Q: What does r2SCAN ΔSCF on r2SCAN+rVV10 geometries give for a Cl atom (in Cl4Mo; bonded to Mo) of reacted MoCl5 (split into Cl4Mo (on Ru) and Cl (on Ru)) on Ru(0001), with a quarter layer of O in hcp hollows (2×2) (coverage 0.99 per nm²) (remark: its lab check passed, but had no case like this; other products may be lower)?
A: The Fermi-referenced Cl 2p3/2 XPS binding energy calibrated to a single measured peak is 197.33 eV.

Task: estimate the HSE06 ΔSCF on r2SCAN+rVV10 geometries result for a Cl atom (in CHCl2HfO2; bonded to Hf; one of 2 alike) of the adsorbed product of the step O-HfCl3* + HCOOH → O-HfCl2(O2CH)* + HCl (earlier: HfCl4 binds at O-H and loses Cl as HCl) on low-cristobalite SiO₂ (101) facet terminated by single silanols at 4.9/nm² (adsorbate coverage of 0.61 per nm²) (remark: its lab check passed, but had no case like this; the product may have lower forms).
Answer: Cl 2p3/2 XPS binding energy referred to the vacuum level of the surface before adsorption and calibrated to a single measured peak 204.81 eV